Relaxed structures from a DFT study of interstitial O near the interface of SiO2 on 4H-SiC(1-100)

They can include metastable forms and reference structures, such as a clean host or a free molecule. Learned potentials proposed many of the starting structures, and made any amorphous part.

A periodic cell (C160H8O139Si224, charge -2), relaxed in HSE06:
531
Lattice="12.3112 10.0772 0 -12.3112 10.0772 0 -0.1149 0.7693 25.09" pbc="T T T"
Si -4.669 15.221 0.147
Si -4.686 5.16 0.232
Si 4.551 5.26 0.175
C -4.545 7.054 0.234
C 7.779 7.057 0.201
C -7.684 7.202 0.159
C 4.627 7.179 0.16
H -9.244 10.025 0.189
H 3.05 10.021 0.194
Si 4.521 15.359 0.15
C 1.511 17.269 0.245
Si 1.495 5.282 0.329
C 1.51 7.171 0.252
Si 1.485 15.383 0.339
Si -1.556 5.134 0.377
C -1.559 7.021 0.379
Si -1.547 15.212 0.356
C -1.553 17.108 0.359
C -6.212 14.618 1.026
Si 3.056 2.764 1.121
Si 3.078 7.75 1.137
Si -9.226 7.764 1.134
Si -6.134 7.814 1.083
Si 6.185 7.754 1.058
Si -6.173 12.694 1.065
Si 3.032 12.862 1.136
C -3.143 14.6 1.122
C 6.065 14.641 1.064
Si -0.001 2.644 1.177
Si -3.116 2.688 1.247
C -3.149 4.529 1.16
C 0.002 4.528 1.191
C 3.053 4.663 1.187
Si -3.088 7.744 1.218
Si -0.016 7.75 1.189
Si 9.229 7.742 1.199
C -9.25 9.625 1.212
C -3.08 9.627 1.229
C -0.042 9.628 1.229
C 3.062 9.618 1.216
C 6.182 9.641 1.175
C 9.204 9.642 1.195
Si -3.108 12.749 1.233
Si 0.002 12.723 1.185
Si 6.101 12.764 1.151
C 0 14.611 1.197
C 3.042 14.755 1.192
Si -0.015 17.835 1.18
C -0.064 19.714 1.209
C -6.15 9.602 1.262
C 1.548 2.08 2.035
Si -7.658 10.241 2.005
Si -10.787 10.263 2.047
Si 4.608 10.27 2.032
C -7.727 12.156 1.968
C 4.557 12.168 2.014
C -1.555 2.072 2.087
Si -4.68 10.227 2.058
Si -1.566 10.248 2.124
Si 1.523 10.263 2.066
Si 7.677 10.256 2.099
Si 10.736 10.255 2.106
C -4.659 12.138 2.054
C -1.546 12.146 2.089
C 1.546 12.158 2.055
C 7.641 12.152 2.079
Si 6.129 5.189 2.849
Si -6.199 5.209 2.887
Si -3.122 5.204 2.934
Si 3.063 5.237 2.947
C -6.153 7.082 2.882
C 3.068 7.126 2.925
C 6.163 7.098 2.853
Si -3.12 15.273 2.906
C -0.013 17.175 2.945
C 3.068 17.211 2.927
Si -0.016 5.194 2.958
C -3.092 7.094 2.969
C -0.014 7.092 2.951
Si -0.019 15.274 2.959
Si 3.058 15.327 2.954
C -3.088 17.172 2.95
Si -1.557 2.696 3.842
Si 1.532 2.698 3.814
C -4.659 4.578 3.812
C -1.57 4.583 3.829
C 1.527 4.589 3.846
C 4.604 4.586 3.796
Si -4.644 7.734 3.816
Si -1.553 7.725 3.844
Si 1.526 7.738 3.827
Si 4.62 7.738 3.781
Si 7.677 7.721 3.807
Si -7.689 7.753 3.786
C -10.8 9.63 3.828
C -7.72 9.637 3.829
C 1.518 9.626 3.84
C 4.609 9.629 3.812
Si -7.714 12.766 3.764
Si -4.649 12.762 3.807
Si -1.558 12.772 3.842
Si 1.525 12.78 3.828
Si 4.578 12.779 3.803
Si 7.661 12.775 3.835
C -4.654 14.656 3.794
C -1.574 14.661 3.822
C 4.589 14.663 3.817
Si -1.551 17.8 3.835
Si 1.529 17.821 3.822
C -4.616 9.618 3.862
C -1.552 9.612 3.878
C 7.68 9.612 3.853
C 10.747 9.613 3.861
C 1.522 14.67 3.85
Si -0.017 0.178 4.72
C -0.014 2.076 4.711
Si -6.173 10.249 4.696
Si -3.099 10.249 4.738
Si -9.248 10.253 4.701
Si -0.016 10.255 4.734
Si 3.062 10.253 4.706
Si 6.136 10.255 4.708
Si 9.215 10.25 4.734
C -6.185 12.147 4.682
C -3.1 12.149 4.717
C 3.055 12.148 4.708
C 6.121 12.148 4.694
C 9.211 12.147 4.721
C -9.247 12.152 4.689
C -0.017 12.153 4.72
Si -4.646 5.223 5.586
Si -1.564 5.221 5.601
Si 1.518 5.22 5.616
Si 4.603 5.216 5.571
C -7.708 7.118 5.58
C -4.633 7.112 5.599
C -1.553 7.11 5.618
C 1.522 7.114 5.611
C 4.608 7.115 5.571
C 7.677 7.109 5.587
Si -4.643 15.292 5.574
Si -1.569 15.297 5.595
Si 1.514 15.302 5.618
Si 4.594 15.302 5.584
C -1.556 17.188 5.61
C 1.519 17.195 5.61
Si -6.177 12.773 6.445
Si -0.023 2.703 6.479
C -3.099 4.591 6.484
C -0.032 4.593 6.5
C 3.066 4.592 6.492
Si -9.244 7.742 6.48
Si -6.17 7.743 6.469
Si -3.096 7.742 6.49
Si -0.021 7.739 6.504
Si 3.069 7.735 6.479
Si 6.143 7.738 6.467
C -9.261 9.63 6.486
C -6.17 9.63 6.482
C -3.084 9.629 6.514
C -0.018 9.626 6.508
C 3.057 9.624 6.484
C 6.139 9.626 6.48
C 9.221 9.627 6.503
Si -9.253 12.777 6.458
Si -3.097 12.777 6.484
Si -0.028 12.781 6.486
Si 3.05 12.78 6.472
Si 6.13 12.778 6.455
Si 9.217 12.779 6.489
C -6.181 14.663 6.46
C -3.102 14.668 6.481
C -0.037 14.671 6.499
C 3.058 14.67 6.498
C 6.126 14.664 6.466
Si -3.096 17.815 6.485
Si -0.022 17.816 6.499
C -0.022 19.705 6.497
Si -7.713 10.257 7.348
C -7.712 12.153 7.323
C 4.595 12.151 7.325
C 7.67 12.154 7.348
C -1.551 2.086 7.391
C 1.51 2.079 7.351
Si -10.795 10.26 7.371
Si -4.632 10.261 7.367
Si -1.551 10.264 7.399
Si 1.516 10.259 7.378
Si 4.596 10.257 7.351
Si 7.679 10.261 7.363
Si 10.761 10.264 7.388
C -4.641 12.155 7.35
C -1.555 12.164 7.396
C 1.505 12.154 7.36
C -6.162 7.117 8.241
C 6.15 7.115 8.239
Si -6.181 15.299 8.226
Si 6.127 15.303 8.228
Si -3.096 5.229 8.259
Si -0.042 5.226 8.28
Si 3.064 5.221 8.277
C -3.092 7.121 8.268
C -0.029 7.118 8.29
C 3.068 7.115 8.268
Si -3.099 15.304 8.258
Si -0.046 15.303 8.278
Si 3.058 15.301 8.278
C -3.095 17.197 8.263
C -0.033 17.196 8.287
C 3.065 17.195 8.269
Si 1.498 2.699 9.118
C -4.65 4.597 9.091
C 1.498 4.59 9.145
Si -7.685 7.735 9.133
Si 4.627 7.731 9.135
Si 7.681 7.749 9.142
Si -4.631 7.752 9.141
C -7.708 9.619 9.118
C -4.624 9.637 9.142
C 4.6 9.615 9.116
C 7.686 9.635 9.134
Si -7.708 12.783 9.074
Si -4.643 12.787 9.116
Si 1.493 12.775 9.124
Si 4.597 12.784 9.072
Si 7.668 12.788 9.11
C -4.651 14.674 9.098
C 1.494 14.666 9.145
Si -1.55 2.715 9.176
C -1.578 4.607 9.21
C 4.618 4.595 9.165
Si 1.521 7.744 9.151
Si -1.573 7.75 9.181
C -10.802 9.631 9.15
C -1.546 9.639 9.179
C 1.508 9.63 9.159
C 10.766 9.639 9.166
Si -1.555 12.791 9.18
C -1.581 14.683 9.207
C 4.612 14.673 9.162
Si -1.576 17.826 9.178
Si 1.518 17.821 9.15
C -9.25 12.127 9.907
C 3.06 12.126 9.91
C 6.112 12.15 9.946
Si -9.244 10.23 10.002
Si 3.067 10.229 10.007
Si -6.176 10.27 9.988
Si -3.089 10.279 10.043
Si 6.132 10.268 9.976
Si 9.225 10.279 10.026
C -6.194 12.154 9.96
C -3.111 12.161 10.017
C 9.202 12.162 10.003
C -0.004 2.101 10.098
Si -0.017 10.272 10.087
C -0.01 12.175 10.101
Si -0.012 20.348 10.073
Si -4.662 5.241 10.834
Si -4.662 15.316 10.848
Si 1.49 5.242 10.91
C -7.644 7.118 10.917
C -4.627 7.14 10.921
C 1.524 7.132 10.929
C 4.669 7.119 10.921
C 7.683 7.14 10.926
Si 1.483 15.314 10.91
C 1.519 17.206 10.929
Si 4.659 5.225 10.978
Si -1.591 5.265 11.016
C -1.593 7.157 10.988
Si -1.593 15.336 11.013
Si 4.648 15.302 10.969
C -1.601 17.231 10.985
Si -9.265 12.783 11.604
Si 3.041 12.782 11.606
C 3.04 4.595 11.731
C 6.14 9.689 11.737
Si -6.234 12.767 11.715
Si 6.067 12.76 11.696
C 3.036 14.669 11.731
C -3.193 4.578 11.777
Si 3.116 7.703 11.769
Si -6.134 7.808 11.81
Si -0.025 7.769 11.807
Si 6.177 7.816 11.813
C -9.232 9.575 11.786
C 3.08 9.575 11.793
C -6.169 9.683 11.754
C -3.087 9.703 11.833
C 9.231 9.707 11.811
Si -3.101 12.769 11.788
Si 9.213 12.778 11.768
C -3.19 14.648 11.783
C 6.207 14.631 11.839
Si -0.032 17.836 11.808
Si 3.114 17.779 11.762
Si -0.001 2.763 11.911
C -0.039 4.659 11.92
Si -3.133 7.827 11.856
C -0.016 9.632 11.889
Si -0.011 12.834 11.911
C -6.097 14.64 11.872
C -0.042 14.726 11.911
Si -3.138 17.908 11.863
C -0.007 19.706 11.866
C 1.625 2.062 12.649
Si -7.715 10.287 12.641
Si 4.6 10.289 12.642
Si 7.656 10.351 12.624
C 1.616 12.136 12.641
C -7.789 12.177 12.585
C -4.703 12.205 12.639
C 4.518 12.18 12.596
C 7.61 12.212 12.602
C -1.571 2.105 12.68
Si -10.736 10.232 12.682
Si 1.574 10.231 12.691
Si -4.66 10.335 12.667
Si 10.776 10.314 12.75
C -1.572 12.174 12.703
Si -1.551 10.304 12.796
O -3.626 4.938 13.134
O -3.604 15.032 13.134
O 3.284 6.935 13.223
O 3.291 17.008 13.211
O -0.065 7.11 13.309
O -0.098 17.165 13.302
Si 2.997 5.344 13.434
O -5.926 7.487 13.431
O 6.374 7.525 13.439
Si 2.981 15.423 13.432
O -3.337 7.559 13.48
Si 7.143 14.515 13.505
O -3.357 17.676 13.492
Si 0.09 5.515 13.61
Si -5.136 14.544 13.562
Si 0.066 15.566 13.612
H -1.639 2.476 13.711
H -1.637 12.574 13.723
O 7.318 12.903 13.849
O 2.139 2.533 13.93
O 2.112 12.616 13.92
O -4.984 12.921 13.875
H -7.676 9.836 14.047
H 4.648 9.834 14.046
O 7.605 9.77 14.138
Si -8.531 12.873 14.122
Si 3.748 12.87 14.131
O 1.572 5.252 14.178
O -10.579 9.744 14.217
O -4.705 9.706 14.174
O 1.732 9.74 14.226
O 1.559 15.347 14.17
O 4.018 4.421 14.297
Si -4.656 8.078 14.303
Si 7.637 8.145 14.308
O 10.882 9.895 14.319
O 3.98 14.495 14.319
O -1.512 9.866 14.373
O -0.91 5.111 14.809
O -0.919 15.07 14.77
O 6.579 15.153 14.839
O -5.589 15.205 14.931
O -8.08 12.214 15.496
O 4.137 12.204 15.521
Si 1.754 9.089 15.703
O 2.801 17.85 15.71
Si 1.755 19.096 15.661
O 2.755 7.799 15.786
O -4.67 7.757 15.881
O 7.581 7.949 15.898
Si -1.215 9.516 15.938
O 0.225 18.612 15.927
Si -1.104 19.554 15.85
O 0.21 8.739 16.057
O -1.221 3.092 16.425
Si -0.948 4.683 16.369
O -7.206 6.472 16.427
Si -1.13 14.883 16.384
Si 6.06 15.241 16.366
O 5.082 6.425 16.455
O 9.875 8.904 16.49
Si -6.097 15.305 16.482
O -2.385 8.616 16.569
O -1.612 13.348 16.617
Si 3.989 7.535 16.837
Si -8.318 7.566 16.8
O -10.029 10.099 16.762
O 2.321 10.186 16.758
O 11.639 10.72 16.766
O -1.175 10.833 16.845
O -2.268 15.893 16.845
Si -8.053 12.967 16.936
Si 4.078 12.934 16.971
O -6.761 13.905 16.994
O 5.301 13.966 16.999
O 3.007 3.905 17.119
O 0.476 4.95 17.134
O -2.188 5.387 17.104
O 4.629 9.033 17.104
O -7.68 9.059 17.064
O -4.897 5.159 17.204
Si -3.834 8.285 17.203
Si 8.447 8.564 17.165
O 2.74 13.795 17.215
O 0.324 15.016 17.153
O -4.843 15.495 17.414
Si -0.542 2.05 17.459
Si -1.005 12.227 17.607
O 0.995 2.462 17.724
Si -8.709 10.169 17.718
Si 3.616 10.164 17.742
Si 1.576 3.968 17.844
O 0.577 12.503 17.819
O -4.61 9.525 17.933
O 7.738 9.866 17.896
O -8.126 11.671 17.922
Si 1.291 13.949 17.915
Si -3.544 5.468 17.985
O 4.209 11.655 17.962
Si -3.386 15.904 18.102
O 3.256 7.108 18.222
O 3.25 17.199 18.167
O -3.684 7.068 18.291
O -3.673 17.532 18.289
O -1.234 2.146 18.904
O -1.676 12.273 19.067
O -3.478 4.36 19.172
O -9.076 9.584 19.188
O 3.191 9.595 19.197
O -2.929 15.118 19.336
O 1.819 4.379 19.383
Si -9.037 7.991 19.534
Si -4.403 10.001 19.501
Si 7.966 10.262 19.477
O 1.533 14.318 19.468
Si 3.323 8.016 19.563
O -2.818 9.623 19.612
O 9.533 9.859 19.642
O 7.832 11.902 19.815
O -4.657 11.583 19.875
O -7.632 7.63 20.227
O 4.786 7.764 20.177
Si 8.537 13.321 20.339
O 1.959 17.69 20.35
O -0.646 8.147 20.383
O -5.372 9.054 20.427
O 6.955 9.345 20.41
O -0.69 18.268 20.39
Si -1.022 2.169 20.51
O 2.053 7.624 20.453
Si -1.706 9.343 20.747
Si -1.419 12.24 20.666
Si 10.606 9.407 20.757
Si 1.208 4.354 20.878
O 0.208 3.091 20.994
Si 6.109 8.079 21.047
O -0.899 10.721 21.004
O 11.508 10.735 21.042
Si 0.922 14.381 20.965
O -2.395 2.805 21.063
O 0.391 5.745 21.084
Si 0.597 7.355 21.087
Si -6.308 7.905 21.101
O -0.246 13.265 21.145
Si 0.544 17.449 21.079
O 6.952 6.716 21.223
Si -4.429 12.647 21.169
O 0.293 15.86 21.164
O -5.509 6.509 21.293
O -4.602 14.276 21.356
O -2.829 12.439 21.459
O 7.783 14.196 21.499
O 2.432 4.149 21.95
O -2.672 8.952 21.976
O 9.624 9.021 21.973
O 2.196 14.119 22.002
Si -4.477 15.719 22.075
Si -4.545 5.584 22.212
O -5.626 12.143 22.156
O -3.128 6.409 22.337
O -3.057 16.519 22.339
O 5.516 8.373 22.521
O 0.634 7.91 22.591
O -6.846 8.282 22.56
O 0.694 18.041 22.562
Si -2.976 7.859 23.087
O 2.961 8.943 23.125
Si -2.945 17.968 23.067
O -9.325 9.083 23.18
Si 2.744 4.508 23.498
Si 2.655 14.556 23.498
Si 4.498 8.921 23.619
Si -7.768 9.015 23.644
O -7.204 10.554 23.631
Si 1.435 8.785 23.663
O -11.533 10.332 23.709
O 0.832 10.307 23.726
Si -5.934 11.575 23.651
O 4.024 15.465 23.744
O -4.949 15.555 23.665
Si 1.454 18.913 23.661
O -4.985 5.417 23.771
O 4.089 5.42 23.754
O 4.971 10.489 23.764
O 1.458 5.413 23.92
O -4.34 8.17 23.932
O 8.011 8.252 23.932
O -4.5 10.837 23.893
O 10.501 10.949 23.917
O 7.653 10.98 23.883
O 1.412 15.505 23.939
O -1.738 10.902 23.95
H -1.595 15.564 24.037
O -1.66 18.183 24.043
H -1.631 5.478 24.058
O -1.691 8.072 24.059
Si -0.323 1.043 24.587
O 2.867 3.259 24.562
Si -0.267 11.108 24.607
Si 6.179 11.188 24.576
Si 9.077 11.279 24.623
O -6.23 12.853 24.631
O 2.822 13.328 24.589
Si -3.159 11.232 24.664
O -0.092 2.66 24.787
O -0.054 12.727 24.801
O 5.958 12.792 24.767
O -3.179 12.861 24.831
O 9.09 12.898 24.838
